DFT results

According to DD-r2SCANH, AsK2Mg2Sb in P4mm has a calculated minimum direct energy gap of 2.211 eV.
At the DFT-HSE06 level, Ge5Si3 in Pm shows a calculated bandgap of 0.77 eV.
At the HSE12 level, As2Be2LiNa in P-3m1 shows a calculated minimum direct energy gap of 2.772 eV.
According to DFT-HSE06, InZn3Zr4 in P4/mmm has a near-Fermi-level density of states (DOS, window half-width ≈ 0.2 eV) of 0.611 states/eV per atom.
According to r2SCAN+D4, Al2SSe2 in Cm (remark: doubtful: it includes the strain energy of another functional's geometry) has an enthalpy of formation of -1.08 eV atom⁻¹.
At the DFT-HSE06 level, Ca2MgO4V in Cmmm (remark: not the ground state) shows a maximum phonon frequency at Γ (simulation cell) of 572.4 cm⁻¹, a largest local magnetic moment (spin contribution) of 2.507 μB and a ΔE_mix vs. Cmmm Mg3VO4 and Cmmm Ca3VO4 of 102.6 meV per atom.
According to DFT-HSE06, GaTa in Cmcm has a near-Fermi-level density of states (DOS, window half-width ≈ 0.2 eV) of 0.173 states/eV per atom and a Fermi-surface average of vF of 5.491 10⁵ m/s.
According to r2SCAN+rVV10, Cd2MgS3 in P63mc has a calculated bandgap of 2.12 eV.